Computed values

## SnTi2Zn5 (Pbam, No. 55)
DFT (r2SCAN) results
average partial charge on titanium by Bader partitioning: 1.21 e
average partial charge on zinc by Bader partitioning: -0.35 e
average partial charge on tin by Bader partitioning: -0.65 e

## B4C3Co4Y3 (I4/mmm, No. 139)
DFT (r2SCAN) results
real part of the dielectric function at 633 nm: 0.26
dielectric loss factor ε″ at 633 nm wavelength: 20

## CaLa6Te8 (Fm-3m, No. 225)
r²SCAN+rVV10 results
normalized first moment of the occupied Te 5p projected density of states about EF: -3.52 eV

## AuIrLa3 (Pnma, No. 62)
DFT (r2SCAN) results
DOS at the Fermi level: 0.97 per eV per atom

## BaGePtSn2 (I4mm, No. 107)
DFT (r2SCAN) results
modulus of rigidity (G): 38.7 GPa
Young's modulus: 98.4 GPa
Poisson ratio (ν): 0.27
volumetric mass density: 8.47 g/cm3
K: 71.6 GPa
universal anisotropy: 0.04

## LaP5Y4 (Immm, No. 71)
DFT (r2SCAN) results
real part of the dielectric function at 633 nm: 8.1
dielectric loss factor ε″ at 633 nm wavelength: 9.6

## Ag2La8Pd (C2/m, No. 12)
DFT (r2SCAN) results
K0: 38 GPa

## HfNb2Ta8 (C2/m, No. 12)
DFT (r2SCAN) results
C11: 244 GPa
C12: 153 GPa
C13: 152 GPa
C22: 247 GPa
C23: 148 GPa
C33: 242 GPa